First-principles data

Q: What does PBEsol give for ordered Sc₀.₇₅Al₀.₂₅N [Pmmm]?
A: The theoretical band gap is 0.20 eV.